Simulation summary

Q: What does PBEsol on rescaled r2SCAN geometries give for mode I cleavage on (0001) in SiC (No. 186) (4H, interlayer spacing 1.89 Å at the cut, complementary Si- and C-terminated faces) (remark: not checked against measurements)?
A: The ideal cleavage strength (rigid separation, estimated at the opening where the r2SCAN stress peaks) is 55.6 GPa.